Ge dangling bond (backed by three O) with added NH2 near the interface of GeO2 on Ge(001), in the amorphous GeO2, 3.6 Å away from interface 2 / HISS (remark: one site in one model; shallow levels aren't counted; a lower structure may be missing) / stable charge q for E_V ≤ E_F ≤ E_C of Ge 0.00 e